Calculations on scission of surface-bound CH<sub>3</sub>C(C)O into surface-bound CH<sub>3</sub>CO and a carbon adatom on Pt(111) with optB88-vdW//rev-vdW-DF2 (remark: the same calculation in rev-vdW-DF2 missed its lab check) yield a forward activation barrier from the adsorbed reactant of 1.07 eV.

With r2SCAN meta-GGA, we obtain for Si<sub>3</sub>Ge (P-4m2) with a substitutional Bi concentration of 3.8×10²⁰/cm³ (3.12% of Ge lattice sites) (ordered alloy phase, periodic dopants in the neutral charge state, undoped r2SCAN lattice vectors, spin-orbit effects omitted) (remark: the same calculation in HSE06 missed its lab check) a calculated bandgap shift upon doping, measured between the host-like band edges of -0.113 eV.

With ωB97M-V/C-PCM//B3LYP-D4, we obtain for acidic Si–O hydrolysis (cluster: SiF<sub>3</sub>-OSiH<sub>3</sub>, model for: SiO<sub>2</sub>, etchant: aq. H<sub>3</sub>O⁺) (4 additional explicit water molecules, 1 M etchant, associative mechanism) (remark: this method missed its lab check; probably too high, as the hydronium must stay beside the bond) a Gibbs free energy of the product complex relative to the separated reactants at 25 °C of 55.2 kJ mol⁻¹.

With PBEsol on r2SCAN geometries, we obtain for the recoil ejection of WH from the surface of initially bare W(110), then modified (added H: 28.3 per nm²) (kick along the outward normal to the group WH as a whole, which has 10 W-W and 4 W-H bonds to the surface and whose W lies 1.73 Å below the highest atom, 0.85 nm² cell at 0 K) (remark: the same calculation in r2SCAN missed its lab check on differences between elements' cohesive energies) an energy to remove a neutral WH fragment to infinity without any relaxation of 11.45 eV.

With r2SCAN+rVV10, we obtain for the TiN/o-Hf<sub>0.5</sub>Zr<sub>0.5</sub>O<sub>2</sub>/TiN stack in short circuit ((001)-oriented Pca2_1 film, Ti-terminated (111) electrodes) (8 cation planes thick, ordered alloy, rock-salt TiN strained to fit the film, abrupt single-domain model, polarization counted from cubic fluorite, polarized from bottom to top, with one O vacancy between cation planes 5 and 6 from the bottom, on a site that is threefold in the bulk, one per 79 Å², neutral cell, planes counted from the interface that the polarization points away from) (remark: not checked against measurements; the film became distorted at an interface) an average cation Bader charge in cation layer 1 of 2.19 e, an average cation Bader charge in cation layer 2 of 2.67 e, an average cation Bader charge in cation layer 3 of 2.67 e, an average cation Bader charge in cation layer 4 of 2.67 e, an average cation Bader charge in cation layer 5 of 2.52 e and an average cation Bader charge in cation layer 6 of 2.58 e.

Calculations on C bound to the Ta vacancy in Ta<sub>4</sub>N<sub>5</sub> (I4/m, no. 87) (C with 1 NN N, host N off-site, incl. E<sub>f</sub>(V_Ta), relative to diamond and pure Ta) with RPBE on rescaled r2SCAN geometries (remark: not checked against measurements; a site further from the vacancy may bind it more) yield an energy of solution ΔE<sub>sol</sub> (ZPE not included) of 4.76 eV.

With r2SCAN with a full core hole, we obtain for an O atom (neighbours Ga at 1.86 Å (which has 4 O), In at 2.06 Å (5 O), In at 2.15 Å (5 O)) in a-InGaZnO (In:Ga:Zn = 1:4:1) (quenched sample no. 1, free of defects, convolved with a 1 eV broadening function, energies calibrated on the observed peak of ZnO) (remark: such values missed their lab check; a learned potential made the glass) an O K-edge absorption onset at a cross section of 0.25 Mb of 532.00 eV, an O K-edge XAS centroid (528–548 eV) of 538.62 eV, a photon energy of the 1st of 2 absorption maxima at the oxygen K edge of 533.5 eV and an O K-edge photoabsorption peak location (no. 2 of 2) of 536.5 eV.

Calculations on the F–H complex (F<sub>O</sub>–H<sub>i</sub>) in theta-Al<sub>2</sub>O<sub>3</sub> (charge +1, spin 1/2, on the O site with 3 Al at a mean 1.83 Å, about C1 symmetry, nucleus: O with 3 Al at 1.73 to 1.84 Å, 2.51 Å from the atom with the most spin) with HSE06 hybrid DFT (remark: this charge is never the stable one) yield a p-orbital spin population in the atom's PAW sphere of 0.035 electrons.

With HSE06-D3(BJ)//r2SCAN+rVV10, we obtain for the reaction Cu* + Cl* + C2H6(g) → Cu(C2H5)* + HCl(g) at a top Cu atom (originally bonded to 3 Cl) on CuCl(110) (1.60 nm² surface cell) (remark: not checked against measurements; the whole slab distorted, so it may not be the real surface) a ΔE of ligand uptake of 2.05 eV.

Calculations on SiHMe3 adsorbed on bare GaN(10-10) (coverage 1.01 per nm², intact) with rev-vdW-DF2//r2SCAN+rVV10 (remark: not checked against measurements; at best metastable, as a reacted form is lower in r2SCAN+rVV10) yield an adsorption energy E<sub>ads</sub> (negative = exothermic) of -0.79 eV.

With RPBE, we obtain for Ta migration by the vacancy mechanism in Au (Fm-3m) (path: the lowest for long-range travel, on Au's site, paired with a vacancy of Au) (remark: the same calculation in PBEsol missed its lab check) a lowest principal value of the migration dipole tensor, P<sub>saddle</sub> − ⟨P<sub>ground</sub>⟩ with the ground state averaged over its orientations (positive when it dilates the lattice) of 0.1 eV, a middle principal value of the elastic dipole difference between the transition state and the orientational average of the ground state, positive for expansion of 2.5 eV and a maximum eigenvalue of the elastic dipole difference P<sub>saddle</sub> − ⟨P<sub>gs</sub>⟩, with ⟨ ⟩ the average over orientations (positive = expansive) of 8.3 eV.

With DD-r2SCAN, we obtain for Co replacing La in A-La<sub>2</sub>O<sub>3</sub> (total spin moment of 5 μB in the +3 charge state and 6 μB in the +2 charge state) (remark: the same atoms are lower as another defect; may be a broken-symmetry spin state; the spin is unsure; such values missed their lab check) a ΔE<sub>rel</sub> at q = +3, initial geometry q = +2 of 1.07 eV, an electron–phonon coupling strength (Huang–Rhys factor) in charge state +3, from the geometry of charge state +2 of 44, an accepting-mode phonon energy ħΩ for charge state +3, along the +3/+2 configuration coordinate of 20 meV, a ΔE<sub>rel</sub> at q = +2, initial geometry q = +3 of 1.22 eV, an electron–phonon coupling strength (Huang–Rhys factor) in charge state +2, from the geometry of charge state +3 of 46 and an accepting-mode phonon energy ħΩ for charge state +2, along the +3/+2 configuration coordinate of 22 meV.

Calculations on P trapped at a vacancy of Nb in NbAl3 (I4/mmm) (P next to 8 Al) with r2SCAN meta-GGA (remark: rough, from a coarse k-mesh) yield a relaxation volume of 5.5 Å3.

With ωB97M-V/SMD//B3LYP-D4 with no outer waters and a literature proton hydration energy, we obtain for the acid dissociation [Pd(C<sub>2</sub>O<sub>4</sub>)(H<sub>2</sub>O)<sub>2</sub>] ⇌ [Pd(C<sub>2</sub>O<sub>4</sub>)(OH)(H<sub>2</sub>O)]⁻ + H⁺ in water (ligand, in any protonation state: oxalate) (remark: this method missed its lab check; the method's mean absolute error on like measurements is 4.1 log units) an acidity constant pK_a at 25 °C of 4.3 and a standard-state reaction Gibbs free energy (25 °C) of 24.4 kJ mol⁻¹.

With HSE06 hybrid DFT, we obtain for the F–vacancy complex (F<sub>O</sub>–V<sub>Ga</sub>) in beta-Ga<sub>2</sub>O<sub>3</sub> (C2/m, no. 12) (Ga site: 4-fold O coordination, mean distance 1.84 Å, O site: 3-fold Ga coordination, mean distance 1.91 Å, net moment 1 μB (q = -1) and 0 μB (q = -2), metastable geometry for q = -1) (remark: such energies were too low in their lab check) a photon energy of vertical emission on electron capture at charge -1, if radiative of 1.32 eV and an optical ionization energy (vertical) for electron detrapping from charge -2 of 3.76 eV.

With r2SCAN+rVV10, we obtain for the reaction Ga-O-H* + SiCl4 → Ga-O-SiCl3* + HCl (next cycle's ligand exchange; following O-H* + GaMe3 → O-GaMe2* + CH4 and then O-GaMe2* + H2O → O-GaMe(OH)* + CH4 and then O-GaMe(OH)* + H2O → O-Ga(OH)2* + CH4; the grafted Ga is bonded to one O and one OH of the surface) on (101) face of α-cristobalite (SiO<sub>2</sub>) bearing 4.9 single silanols (≡Si–OH) per square nanometre (1.63 nm² supercell) (remark: the saddle covers only part of the step; the starting surface has a lower form) a saddle-point distance R(H···Cl) of the bond formed in the reaction of 2.45 angstrom, a saddle-point distance R(Si···O) of the bond formed in the reaction of 2.20 angstrom, a saddle-point distance R(O···H) of the bond broken in the reaction of 0.97 angstrom and a saddle-point distance R(Si···Cl) of the bond broken in the reaction of 2.05 angstrom.

With r2SCAN-D4//ωB97X-D3(BJ), we obtain for the gas-phase abstraction Mo((CH3)3CN)2(N(CH3)2)2 + H → Mo((CH3)3CN)2(CH3NCH2)(N(CH3)2) + H2 (remark: the same calculation in ωB97M-V missed its lab check on activation energies) a ΔH‡(298 K) relative to separated reactants on the doublet surface of -21.0 kJ mol⁻¹.

Calculations on a wurtzite-type Ga<sub>0.67</sub>Sc<sub>0.33</sub>N(0001) capacitor with Rh-terminated RhAl(001) electrodes at zero bias (N = 8 cation planes, zigzag-chain ordering of the minority cation, RhAl (CsCl type) strained to the film, sharp interfaces, monodomain, planes counted along P) with r2SCAN+rVV10 (remark: not checked against measurements) yield a DOS at the Fermi level in cation layer 7 of 0.037 per eV per cation and a DOS at the Fermi level in cation layer 8 of 0.091 per eV per cation.

Calculations on a surface Hf atom (bonded to 5 O and N, and to F of the adsorbate; 1.1 Å below the adsorbate-free surface's top heavy atom) beside reacted XeF2 (split into Xe (with no bond to the surface) and 2 × F (on Hf)) on aminated m-HfO<sub>2</sub>(001) surface with bridging NH<sub>2</sub> and bridging OH coverages of 3.8 and 3.8 nm⁻², respectively (coverage 0.95 × 10¹⁴ cm⁻²) with r2SCAN ΔSCF on r2SCAN+rVV10 geometries (remark: its lab check passed, but had no case like this; the surface is metastable, as it has a lower form; its calibration, in a metal, may not carry over; other products may be lower; less sure for a transition metal in a compound) yield a Hf 4f7/2 binding energy (referenced to the vacuum level of the adsorbate-free surface, calibrated to one measured line) of 20.63 eV.

Calculations on Si-N bond breaking by aqueous NH<sub>4</sub>⁺/HF<sub>2</sub>⁻ etchant in the Si nitride model cluster Si(NH<sub>2</sub>)(OH)<sub>2</sub>-N(SiH<sub>3</sub>)<sub>2</sub> (reactants plus 3 explicit H2O, preformed etchant complex conc. 1 M, associative mechanism) with ωB97M-V/SMD//B3LYP-D4 (remark: this method missed its lab check) yield a ΔE<sub>el</sub>(separated reactants → reactant complex) of -70.3 kJ mol⁻¹, a ΔE<sub>elec</sub> of TS1 (Si-F formation) vs. separated reactants of -53.6 kJ mol⁻¹, an electronic energy of intermediate 1 (adduct) referenced to the infinitely separated reactants of -105.1 kJ mol⁻¹, an E<sub>el</sub>(TS2, Si–F forming) − E<sub>el</sub>(separated reactants) of -69.0 kJ mol⁻¹, an electronic energy change on forming the second intermediate (an adduct) from the isolated reactants of -106.8 kJ mol⁻¹ and an electronic energy of the third transition state (hydrogen transfer) with respect to the separated reactants of -68.5 kJ mol⁻¹.

Calculations on an adsorbed cobalt cluster of 3 atoms on clean monoclinic WO<sub>3</sub>(001) (no chemical reaction with the support) with DFT (PBEsol) (remark: the same calculation in r2SCAN+rVV10 missed its lab check; may include a change of the surface itself; an atom lies within the surface) yield an energy of the non-flat (heaped or upright) geometry referenced to the flat-lying geometry of 0.62 eV.

Calculations on the gas-phase abstraction MoH2(EtCp)2 + CH3 → MoH(EtCp)2 + CH4 with PBE0-D3(BJ)//ωB97X-D3(BJ) (remark: the same calculation in ωB97M-V missed its lab check on transition metals' reaction enthalpies) yield a molar reaction enthalpy Δ<sub>r</sub>H at T = 298 K of -155.6 kJ mol⁻¹.

With r2SCAN meta-GGA, we obtain for Na hopping between interstitial positions in Ti<sub>2</sub>AlC (P6<sub>3</sub>/mmc, no. 194) a Na magnetic moment in the lowest-energy configuration of 0.11 μ_B, a ΔV<sub>rel</sub> (ground state) of 19.1 Å3, a shortest Na-Ti distance in the lowest-energy state of 2.90 angstrom and a shortest Na-Al distance in the lowest-energy state of 3.06 angstrom.

Calculations on Ge(110) with a full top-site H termination (one H per top Ge atom) after adsorbing 0.7 HCl per nm² (1.36 nm² surface cell) with r2SCAN+rVV10 (remark: a rebuilt layer, which a real surface needn't reach; from a provisional projection) yield a mean H-Ge ICOHP for added H bonded to 1 Ge of -6.08 eV and a mean ICOBI per H–Ge bond, added H with 1 Ge neighbours of 0.90.

With r2SCAN ΔSCF, we obtain for a-InGaZnO (In:Ga:Zn = 3:1:1) (quenched sample no. 8, free of defects) (remark: such values missed their lab check; a learned potential made the glass) a change in the site-averaged binding-energy spacing ΔE<sub>B</sub>(O 1s − In 3d) on going from crystalline In<sub>2</sub>O<sub>3</sub> to the sample of -0.01 eV, a change in the average O 1s − Ga 2p binding energy difference relative to crystalline β-Ga<sub>2</sub>O<sub>3</sub> of -0.43 eV and a change in the site-averaged binding-energy spacing ΔE<sub>B</sub>(O 1s − Zn 2p) on going from crystalline ZnO to the sample of -0.39 eV.

Calculations on gaseous RhI4 (name: rhodium tetraiodide) with B2GP-PLYP-D3(BJ)//ωB97X-D3(BJ) (remark: not checked against measurements; a ground state's spin is unsure; this method's vertical and adiabatic electronic energies are in an impossible order, so at least one is poor) yield an adiabatic IP (cation undergoes rearrangement) of 9.03 eV.

With r2SCAN with a full core hole, we obtain for an O atom (neighbours Ga at 1.83 Å (which has 4 O), Zn at 1.95 Å (4 O), In at 2.08 Å (6 O); 1.52 Å from the defect) at an O vacancy (charge +2; the missing O was bonded to 2 In and 1 Ga; nearest metals Ga at 2.2 Å, In at 2.3 Å, In at 2.4 Å, Zn at 3.0 Å and In at 3.0 Å) in a-InGaZnO (In:Ga:Zn = 4:1:1) (spectrum broadened by 1 eV, photon energies calibrated using the experimental ZnO peak) (remark: such values missed their lab check; a learned potential made the glass; includes a lasting rearrangement of the glass) an O K-edge absorption onset at a cross section of 0.25 Mb of 532.19 eV, an O K-edge XAS centroid (528–548 eV) of 538.76 eV, a photon energy of the 1st of 4 absorption maxima at the oxygen K edge of 534.3 eV, an O K-edge photoabsorption peak location (no. 2 of 4) of 536.1 eV, a position of the 3rd of 4 oxygen K-edge X-ray absorption peaks of 541.5 eV and a X-ray absorption peak energy E<sub>p</sub> (O K edge, 4th of 4 peaks) of 546.6 eV.

Calculations on the Ta–vacancy complex (Ta<sub>W</sub>–V<sub>Se</sub>) in 2H-WSe<sub>2</sub> (P6<sub>3</sub>/mmc, no. 194) (2H polytype, at the measured lattice, charge -1, atom: Se with 2 W at 2.50 Å and 1 Ta at 2.54 Å, 2.5 Å from the defect) with r2SCAN meta-GGA yield a ground-state Bader charge of Se of -0.62 e and a change in Se Bader charge relative to the perfect crystal of -0.08 e.

Calculations on the reaction Co(CH2CHCH2)(CO)3* → Co(CH2CHCH2)(CO)2* + CO* on Si-terminated CoSi2(111) precovered with 6.1 Co per nm² (1.49 nm² cell) with harmonic transition-state theory on RPBE//rev-vdW-DF2 (remark: the barrier may be far too high, as the path may not begin at the reactant's lowest pose; may be too fast, as any rise to the separated fragments isn't counted) yield a log10 of the reactive uptake coefficient per gas-surface collision at T = 300 °C of -2.8.

With harmonic transition-state theory on r2SCAN+rVV10//rev-vdW-DF2, we obtain for the reaction SiHI2* → SiI2* + H* on Si-terminated Mo3Si(110) precovered with 11.8 Si per nm² (1.35 nm² cell) (remark: the same calculation in rev-vdW-DF2 missed its lab check on clean surfaces' barriers; the surface itself rearranges; an adsorbed state may be short-lived) a log10 of the reverse rate constant in s⁻¹ at 300 °C, per site at unit coverages of 3.5.

With r2SCAN meta-GGA, we obtain for a vacancy of B next to interstitial H in BN (F-43m) (charge -1, C1 but nearly C3v symmetry, local vibrational mode: the highest of 2, mainly a stretch of N-H) a KE(defect H)/KE(mode) of 0.93, a mode kinetic energy fraction on N at 1.04 Å from the defect's H of 0.06 and a displacement angle θ relative to ⟨111⟩ (defect H) of 1 deg.

Calculations on the Cu–S complex (Cu<sub>Zn</sub>–S<sub>O</sub>) in B4 ZnO (charge +1, spin 1, about Cs symmetry, nucleus: Cu with 3 O at 1.88 to 1.90 Å and 1 S at 2.24 Å, part of the defect and with the most spin) with DD-PBE0 on HSE06 geometries (remark: transition-metal guests' couplings missed their lab check; much of the isotropic part may be the PAW potential's error; the orbital term is left out, and may be large) yield a copper-63 isotropic hyperfine parameter of -241 MHz.